Calculated properties

[r²SCAN] tetragonal TiAlN2 (I41/amd), diffusion of interstitial tantalum, an ordered alloy: QTAIM charge of Ta in the ground-state configuration = 1.85 e, local magnetic moment on Ta in the most stable configuration = 0 Bohr magnetons, relaxation volume in the lowest-energy state = 25.2 Å3, shortest Ta-N distance in the lowest-energy state = 2.10 Å, shortest Ta-Ti distance in the lowest-energy state = 2.61 Å
[r²SCAN on r²SCAN+rVV10 geometries] clean p(2×2)-reconstructed Si0.5Ge0.5(100) surface with asymmetric dimers, Ta atom (bonded to 5 Cl, and to Ge of the surface) of intact adsorbed TaCl5, coverage 0.82 per nm² (remark: one random arrangement of the alloy; partly dissociated, with a bond stretched by over 18%): net Bader charge of the tantalum atom in the ground state = 2.25 e
[r²SCAN] hexagonal Ti2AlN (P63/mmc), vacancy-mediated tantalum diffusion, on Al's site, paired with a vacancy of Al: Bader charge on Ta at the saddle point = -1.17 e, transition-state tantalum magnetic moment = 0 Bohr magnetons, defect relaxation volume in the saddle-point configuration = 1.7 Å3, minimum Ta-Ti distance at the transition state = 2.58 Å, minimum Ta-Al distance at the transition state = 2.63 Å
[r²SCAN on r²SCAN+rVV10 geometries] bare Ta(110), surface Ta atom (bonded to 10 Ta, and to 2 F of the adsorbate; 0.3 Å above the adsorbate-free surface's top heavy atom; one of 2 alike) beside reacted MoF6 (split into F4Mo (on Ta) and 2 × F (on Ta)), coverage 0.81 per nm² (remark: other products may be lower): net Bader charge of the tantalum atom in the ground state = 0.56 e, final-state Bader charge of Ta, including the core-hole charge = -0.14 e